formula  symmetry  system  theory  remark  result
orthorhombic Si₃C₂Ge  Imm2, #44  -  PET-OMAD-S (machine-learned potential)  -  modulus of rigidity (Hill average) 106.8 GPa; VRH-averaged elastic modulus E 259.7 GPa; polycrystalline Poisson's ratio ν (Hill average) 0.216; empirically estimated Vickers hardness 16.13 GPa; longitudinal sound velocity vl (polycrystalline) 8.770 km s⁻¹; transverse sound velocity vt of the polycrystalline aggregate 5.281 km s⁻¹
t-selenium  -  I_{Se}, 1 out of 27  rev-vdW-DF2  doubtful: it includes the strain energy of another functional's geometry  ΔE_sub 0.45 eV
trigonal Cd₃S₂Se  P3m1, #156  (112̄0) surface plane, thickness t = 4.3 Å  HSE  -  IP 6.51 eV
ζ′-SnAu₅  -  Cu_{Au} (next to 9 Au and 3 Sn), 5% Cu doping  AM05  doubtful  density of states N(E) averaged over approximately EF ± 0.4 eV 0.254 states/eV per atom